First-principles data

Q: What does r²SCAN+D3(BJ) give for an I atom occupying a Te lattice site in BiSbSe$_2$Te (#160) (on 1 of 7 sublattice sites)?
A: The substitution energy is 0.04 eV.

Task: estimate the DFT (PBEsol) result for ordered Ga$_{0.5}$Al$_{0.5}$As$_{0.25}$Sb$_{0.75}$ (#6).
Answer: polycrystalline shear modulus in the Voigt-Reuss-Hill approximation 31.66 GPa, E$_{Hill}$ 80.11 GPa, isotropic Poisson ratio (VRH) 0.265 and Vickers hardness (empirical model) 4.780 GPa

Q: What does vdW-DF-C09 give for a neutral Mg vacancy defect in ordered Mg$_2$Ge$_{0.5}$Si$_{0.5}$O$_4$ (#82) (supercell size: 28 atoms)?
A: The cell spin magnetic moment is 2 Bohr magnetons and the largest on-site spin moment is 0.340 Bohr magnetons.

Task: estimate the DFT (PBEsol) result for a (1 0 0) slab of PdNiGe$_2$ (#31) (7.0 Å thin film).
Answer: DOS near E$_F$ (about ±0.2 eV) 0.461 states/eV per atom

When bulk Co (A1, Fm-3m) is measured, the band gap is 0 eV (metallic, no gap).
Task: estimate the DFT (PBEsol) result for a (1 1 0) slab of β-cobalt metal (8.6 Å thin film).
Answer: calculated band-gap energy 0.00 eV

Task: estimate the HSE06@PBE result for Ge$_2$CO$_2$ (#119).
Answer: calculated band-gap energy 2.74 eV

Q: What does DFT (r2SCAN) give for Sc$_4$Pd$_3$PtSb$_4$ (#215) (remark: doubtful: the gap is so narrow that the bands may be inverted)?
A: The electron effective mass m* is 0.61 m_e.

Task: estimate the PBE+D3(BJ) result for an isolated sheet of CdI2-type cobalt(IV) oxide (3L).
Answer: E$_{vac}$ − E$_F$ 7.65 eV

Task: estimate the DFT (LDA) result for a slab model of the (11$\bar{2}$0) surface of BAlN$_2$ (with a thickness of about 9 Å, orientation given in the ordered crystal's own axes).
Answer: calculated band-gap energy 2.72 eV

Task: estimate the DFT (PBEsol) result for Sb substituting for Sn in ε-Ag3Sn (Pmmn) (12.5% Sb).
Answer: DOS near E$_F$ (about ±0.4 eV) 0.273 states/eV per atom

Q: What does rev-vdW-DF2 give for ordered In$_{0.75}$Ga$_{0.25}$Te (#2)?
A: The DOS near E$_F$ (about ±0.2 eV) is 0.428 states/eV per atom.

Task: estimate the MACE-MPA-0 (machine-learned potential) result for Cs2HfCl6 (Fm-3m).
Answer: atomic volume 34.9 Å³/atom

Task: estimate the LAK result for a (1 0 0) slab of N-melilite (Y$_2$Si$_3$N$_4$O$_3$) (7.6 Å thin film).
Answer: calculated band-gap energy 1.82 eV

Q: What does DFT (LDA) give for AgAu$_{11}$In$_2$Sn$_2$ (#139)?
A: The ΔE$_f$ is -0.08 eV per atom.

Q: What does DFT (PBE) give for Ni$_2$PdSb$_4$ (#12) (remark: doubtful: it includes the strain energy of another functional's geometry)?
A: The ΔE$_f$ is -0.19 eV per atom.

Task: estimate the DFT (PBEsol) result for a (1 1 0) slab of B2 nickel monoaluminide (10.1 Å thin film).
Answer: DOS near E$_F$ (about ±0.2 eV) 0.483 states/eV per atom